Sr2Ni2Si5Ge (space group Amm2), at 4 GPa; HSE06; calculated E_gap: 0.00 eV
KIF6 (space group R-3); PBEsol; elastic stiffness constant C13: 5.25 GPa; elastic stiffness constant C33: 22.50 GPa; elastic stiffness constant C44: 5.34 GPa; ν_VRH: 0.297